{"compound": "SiO2 on the polar faces of GaN", "system": "O atom (bonded to 2 Si at 1.59 to 1.60 Å with an angle of 154°; 4.3 Å from the defect's centre; 1.4 Å into the amorphous SiO2 from the interface at the N face (000-1) of GaN) at an O vacancy (charge 0; 1.3 Å into the amorphous SiO2 from the interface at the N face (000-1) of GaN) in a stack", "method": "HSE06 ΔSCF", "remark": "atoms' shifts narrowly missed their lab check; one small model of the interface", "core-level O 1s binding-energy shift (relative to the mean line inside the amorphous SiO2 without the defect) [eV]": -0.45}
{"compound": "neutral complex [Pt(SO4)(OH)2(H2O)3] in water", "system": "octahedral, singlet, ligand bound by 1 sulfuryl O; ligand, in any protonation state: sulfate", "method": "ωB97M-V/SMD//B3LYP-D4 with no outer waters", "Wiberg bond order from Pt to the ligand's sulfuryl O": 0.49, "lowest Wiberg bond order from Pt to hydroxide": 0.61, "highest Wiberg bond order from Pt to hydroxide": 0.62, "lowest Wiberg bond order from Pt to water": 0.29, "highest Wiberg bond order from Pt to water": 0.34}
{"compound": "a-In–Ga–Zn–O with cation ratio In:Ga:Zn = 3:1:1", "system": "Ga atom (bonded to 5 O at 1.82 to 2.29 Å), defect-free, melt-quenched sample 8", "method": "LAK on r²SCAN geometries", "remark": "such values missed their lab check; a learned potential made the glass; the sign means little, as η is near 1", "quadrupole coupling C_Q of ⁷¹Ga [MHz]": -18.3}
{"compound": "In on Hf's site near the interface of amorphous HfO2 on amorphous In3GaZn2O8", "system": "5.7 Å into the amorphous HfO2 from interface 1, at a site bonded to 6 O", "method": "TASK", "remark": "one site in one model; one charge is only metastable; the same calculation in HSE06 missed its lab check", "transition level above valence band of amorphous In3GaZn2O8 (0/-1) [eV]": -1.06}
{"compound": "6-atom titanium nucleus on the surface of monolayer MoTe2", "system": "without surface reaction", "method": "r²SCAN+rVV10", "remark": "this method missed its lab check; the flat form isn't level", "energy of the heaped or upright form less the flat-lying form [eV]": -1.66}
{"compound": "α-aluminium oxide", "space_group": "R-3c, rhombohedral", "system": "carbon–calcium defect pair (C_Al–Ca_Al), charge -1, spin 1/2, about C1 symmetry, nucleus: Al with 6 O at 1.83 to 1.97 Å, 2.7 Å from the atom with the most spin", "method": "r²SCAN on HSE06 geometries", "remark": "the sign means little, as η is near 1", "quadrupole coupling eQVzz/h of ²⁷Al [MHz]": -1.18}
{"compound": "methanol adsorbed on clean Re(0001)", "system": "adsorbed without dissociation, 0.95/nm²", "method": "r²SCAN+rVV10", "shortest bond from adsorbate O to surface Re [Å]": 2.29, "largest change in C-O bond length on adsorption [Å]": 0.022, "largest change in O-H bond length on adsorption [Å]": 0.007, "largest change in C-H bond length on adsorption [Å]": -0.006}
{"compound": "the reaction Mo(CH2CHCH2)Cp(CO)2* + O* → MoCp(CO)2* + CH2CH(CH2)O* on Mo(321)", "method": "optB88-vdW//rev-vdW-DF2", "remark": "the same calculation in rev-vdW-DF2 missed its lab check; an adsorbate's ring lies on the surface, and has nearly left its metal; the path may rise further; the barrier may be far too high, as the path may not begin at the reactant's lowest pose; only an estimate, as no saddle converged", "activation barrier from the separately adsorbed reactants [eV]": 1.57}
{"compound": "(2×1)-reconstructed Si(100) surface with each dimer atom capped by one F", "system": "surface Si atom (bonded to 3 Si, and to N of the adsorbate; 1.4 Å below the adsorbate-free surface's top heavy atom) beside reacted HfCp(NMe2)3 (split into C9H17FHfN2 (with F from the slab, with no bond to the surface) and C2H6N (on Si)), adsorbed at a surface density of 0.85 × 10¹⁴ per cm²", "method": "r²SCAN on r²SCAN+rVV10 geometries", "remark": "other products may be lower; less sure, as electrons probably drifted into a level that the hole pulls down", "Bader charge of Si (with the core hole, counting its charge) [e]": -0.21}
{"compound": "surface reaction CH3NCCH2_ads → CH3N_ads + CH2C_ads on Ni2Al3(10-11), Al termination", "method": "harmonic transition-state theory on RPBE//rev-vdW-DF2", "remark": "the barrier may be far too high, as the path may not begin at the reactant's lowest pose", "log10 of the forward rate constant in s⁻¹ (200 °C)": -4.3, "log10 of the forward rate constant in s⁻¹ (300 °C)": -1.2, "log10 of the forward rate constant in s⁻¹ (400 °C)": 0.9, "log10 of the backward rate constant in s⁻¹ (300 °C, per site at unit coverages)": -5.7, "log10 of the reaction probability per collision from the gas (300 °C)": -0.5}
{"compound": "amorphous InGaZnO4", "system": "reaction Zn-O + H2 → Zn-H + H-O of one molecule with one Zn-O bond, at one 1.99 Å bond picked as typical, with the attacked Zn bonded to 4 O, and the leaving O to 3 Zn and 1 In at angles of 107°, 108° and 126° to the bond", "method": "r²SCAN on r²SCAN+rVV10 geometries", "remark": "barely checked against measurements; a learned potential made the glass; other bonds change too; probably about 0.2 eV too low, to judge by coupled cluster on molecules; the search is unsure in glasses with a metal; reducing the cations instead may be far more favourable", "transition-state energy (relative to the free gas and the empty glass) [eV]": 1.64, "activation barrier (from the molecule's lowest state beside the bond) [eV]": 0.76}
{"compound": "amorphous Ga-Zn oxide (Ga:Zn = 2:1)", "system": "O atom (bonded to 2 Ga and 2 Zn; to 2 Ga and 1 Zn without the defect; 3.26 Å from the defect) at interstitial H (charge +1; as a hydroxyl; nearest metals Ga at 2.3 Å, Zn at 2.6 Å, Zn at 2.6 Å, Ga at 3.0 Å and Zn at 3.3 Å)", "method": "LAK on r²SCAN geometries", "remark": "such values missed their lab check; a learned potential made the glass", "quadrupole coupling C_Q of ¹⁷O [MHz]": -2.87}
{"compound": "MgZnSe2", "space_group": "P-4m2, tetragonal", "system": "interstitial tantalum (Ta_i), chemically ordered alloy", "method": "DD-RSH-CAM", "remark": "a lower state may be missing; a charge may not be stable; this method missed its lab check", "highest stable charge [e]": 5}
{"compound": "clean bixbyite Y2O3(111)", "system": "reaction Y* + CH3OH(g) → Y(OCH3)* + H* (on O) at a top Y atom (originally bonded to 5 O), periodic surface cell, 1.94 nm² in area", "method": "rev-vdW-DF2//r²SCAN+rVV10", "remark": "not checked against measurements; a state may be metastable", "reaction energy of the ligand's uptake [eV]": -2.11}
{"compound": "a single C adatom on monolayer 1T-SnS2", "method": "HSE06+D3(BJ)//r²SCAN+rVV10", "remark": "not checked against measurements; the adatom is metastable, as it's lower once it enters or rearranges the surface; the program warned about an electronic state; may depend on the cell and k-mesh", "adsorption energy from the free atom (negative if bound) [eV]": -3.563}
{"compound": "OH-saturated 4H-SiC(0001), each outermost Si carrying one OH", "system": "ordered monolayer of the silanetriol C12H12O3Si (O-H* + R-Si(OH)3 → O-Si(OH)2R* + H2O, R = biphenyl-4-yl), areal density 3.49 nm⁻², 2-molecule supercell", "method": "rev-vdW-DF2", "remark": "this kind of calculation missed its lab check; on the hexagonally stacked one of this polytype's two terraces; such tilts were far too large; the silanes aren't cross-linked", "mean tilt of the tails from the surface normal [degrees]": 38}
{"compound": "aqueous oxidation of the Si-P bond of Si(OH)3-PH2 (a cluster model of phosphorus-doped silicon) by H2O2", "system": "3 further explicit waters, etchant at 1 mol/L, a second alternative to the lowest path found, multistep oxidation", "method": "ωB97M-V/SMD//B3LYP-D4", "remark": "this method missed its lab check; probably too high, as this functional overestimates saddles with a long O-O bond", "Gibbs energy barrier at 25 °C (largest rise from the reactants or any minimum reached first) [kJ/mol]": 124.1}
{"compound": "ditantalum carbide", "space_group": "P-3m1, trigonal", "system": "La impurity, Δμ_i ≤ 0 and vacancy E_f ≥ 0 as the only bounds on the rich limits, no limits from other compounds", "method": "PBEsol on r²SCAN geometries", "remark": "the same calculation in r2SCAN missed its lab check", "equilibrium activation energy of diffusion by Ta vacancies, from its most stable site (Ta-rich) [eV]": 7.83, "equilibrium activation energy of diffusion by Ta vacancies, from its most stable site (C-rich) [eV]": 6.83}
{"compound": "CH3OH on PF3/Ru(0001) at a precoverage of 2.9 PF3/nm²", "system": "slab area 1.02 × 10⁻¹⁴ cm² per cell", "method": "optB88-vdW//rev-vdW-DF2", "remark": "the same calculation in rev-vdW-DF2 missed its lab check on clean surfaces", "adsorption energy (negative if bound) [eV]": -1.00, "change in adsorption energy from the clean surface (positive if weaker) [eV]": -0.21}
{"compound": "reaction Hf(cyclo[CCHCHCHCH])Cl* → HfCl* + cyclo[CCHCHCHCH]* on Hf/N-terminated HfN(100)", "method": "harmonic transition-state theory on r²SCAN+rVV10//rev-vdW-DF2", "remark": "the same calculation in rev-vdW-DF2 missed its lab check on barriers; the saddle is mainly another motion than the bond's breaking", "log10 of the forward rate constant in s⁻¹ (200 °C)": -10.8, "log10 of the forward rate constant in s⁻¹ (300 °C)": -6.6, "log10 of the forward rate constant in s⁻¹ (400 °C)": -3.6, "log10 of the backward rate constant in s⁻¹ (300 °C, per site at unit coverages)": 7.8}
{"compound": "nitrided SiO2 layer on (001)-oriented Si", "system": "Si atom (bonded to 1 Cl at 2.06 Å and 3 Si at 2.34 to 2.39 Å; bonded to the added Cl; 1.4 Å into the Si from the interface) at a Si dangling bond (backed by three Si) with added Cl (charge 0; 0.4 Å into the Si from the interface) in a stack", "method": "DFT-HSE06", "remark": "one small model of the interface", "intrinsic-atomic-orbital (IAO) charge of Si (ground state) [e]": 0.30}
{"compound": "osmium", "space_group": "P63/mmc, hexagonal", "system": "nitrogen interstitial migration, at the highest-energy transition state for diffusion along [001], N coordinated by 3 Os", "method": "DFT-r2SCAN", "Bader charge of N [e]": -0.92, "Bader volume of N [Å³]": 6.9}
{"compound": "gallium on the aluminum site near the Al2O3/Al0.25Ga0.75N(0001) interface", "system": "interface 2 between Al0.25Ga0.75N (N face, (000-1)) and amorphous Al2O3, 1.2 Å into the Al2O3, mixed site with 1 N and 4 O neighbours", "method": "DFT-r2SCAN", "remark": "one site in one model; shallow levels aren't counted", "stable charge across the gap of Al0.25Ga0.75N [e]": 0.00}
{"compound": "Li/Hf co-substituted AlN in the layered hexagonal phase, kept flat, with cation-site fractions of 8.33% and 16.7%, respectively", "system": "fully relaxed, single Al36Hf8Li4N48 SQS", "method": "DFT (LDA)", "remark": "not checked against measurements", "energy relative to the wurtzite phase [meV per formula unit]": 60.9}
{"compound": "a-Ga-Zn-O (cation ratio Ga:Zn = 5:1)", "system": "O atom (bonded to 3 Ga; 3.91 Å from the defect) at interstitial H (charge -1; as H on metal; nearest metals Ga at 1.7 Å, Zn at 1.7 Å, Ga at 3.0 Å, Ga at 3.1 Å and Ga at 3.2 Å)", "method": "DFT-r2SCAN", "remark": "not checked against measurements; a learned potential made the glass; usually not the lowest form at this charge; includes a lasting rearrangement of the glass; without the cell's charged background, about 0.2 eV higher per unit of positive charge; with the core hole its sign may differ", "initial-state O 1s binding-energy shift (relative to its element's mean in the defect-free film) [eV]": 0.17, "initial-state O 1s binding-energy shift (relative to the same atom without the defect) [eV]": -0.10}
{"compound": "amorphous In-Ga oxide (In:Ga = 1:5)", "system": "O atom (neighbours Ga at 1.90 Å (which has 4 O), Ga at 1.97 Å (3 O), In at 2.12 Å (6 O); 2.34 Å from the defect) at an O vacancy with one H 2.9 Å away (charge -1; as H on metal; the missing O was bonded to 4 Ga; the metals nearest to the vacant site are Ga at 1.4 Å, Ga at 1.5 Å, Ga at 2.4 Å, Ga at 3.5 Å and Ga at 3.8 Å)", "method": "DFT-r2SCAN", "remark": "such values missed their lab check; a learned potential made the glass; metals trap two of the electrons, and in HSE06 such forms are almost never as stable as charge +1", "quadrupole coupling C_Q of ¹⁷O [MHz]": 6.49, "field-gradient asymmetry η": 0.52}
{"compound": "O2/anatase-TiO2(001), clean surface", "system": "adsorbed without dissociation, 0.78/nm²", "method": "r²SCAN+rVV10", "remark": "the real surface's reconstruction is left out; the surface is metastable, as it has a lower form", "deformation energy of the surface [eV]": 0.00, "deformation energy of the adsorbate [eV]": 0.00, "interaction energy of the deformed adsorbate and surface [eV]": -0.20, "nonlocal dispersion term of the adsorption energy [eV]": -0.11, "zero-point energy change on adsorption [eV]": 0.02, "highest harmonic wavenumber of the adsorbate [cm-1]": 1610}
{"compound": "interstitial fluorine at the coincidence boundary between RuAl(110) and the O-terminated (0001) surface of α-quartz SiO2", "system": "one impurity atom per 1.26 nm², near-coincidence match of 10:6 surface cells, in-plane rotation 0°, misfit accommodated by straining SiO2 1.1% and -1%", "method": "DFT-PBEsol", "remark": "the same calculation in r2SCAN missed its lab check; an idealized interface, with no sites tried inside the SiO2; the partner has distorted; the interface was relaxed in a higher electronic state; the conductor would break within itself first; the fracture surfaces are metastable; the bare oxygen-rich face may have a lower form", "Rice-Wang change in the work of separation per solute atom (negative if embrittling) (solute on the RuAl fracture surface) [eV]": -1.05}
{"compound": "formation of SiI2* and Cl* from adsorbed SiClI2 on (010)-oriented ScSi with Sc/Si surface termination (Miller indices for c < a < b)", "method": "harmonic transition-state theory on optB88-vdW//rev-vdW-DF2", "remark": "the same calculation in rev-vdW-DF2 missed its lab check on barriers; a reactant or product has no intact minimum; further bonds break past the saddle", "log10 of the forward rate constant in s⁻¹ (200 °C)": 8.3, "log10 of the forward rate constant in s⁻¹ (300 °C)": 9.1, "log10 of the forward rate constant in s⁻¹ (400 °C)": 9.6}
{"compound": "the reactant complex of the gas-phase protolysis SiCl2(OH)2 + H2O → SiCl(OH)3 + HCl", "system": "singlet", "method": "ωB97X-D3(BJ)", "H-Cl distance (bond that the reaction forms) [Å]": 4.37, "H-Cl Mayer bond order (bond that the reaction forms)": 0.00}
{"compound": "H-decorated N dangling bond with two Si neighbours near the interface of Si3N4 on the polar surfaces of GaN", "system": "4.6 Å deep in a-Si3N4 on N-face GaN (000-1), interface 2", "method": "HISS", "remark": "one site in one model; a lower structure may be missing; not checked against measurements", "binding energy (positive if bound) relative to a free H atom (Fermi level at mid-gap of GaN) [eV]": 4.51, "binding energy (positive if bound) relative to a free H atom (Fermi level at the CBM of GaN) [eV]": 2.49}
{"compound": "gaseous GeH3Me", "system": "name: methylgermane", "method": "binary-encounter-Bethe (BEB) theory on Hartree-Fock orbitals with an ωB97M-V threshold", "remark": "this method missed its lab check", "peak total electron-impact ionization cross section [Å²]": 7.57}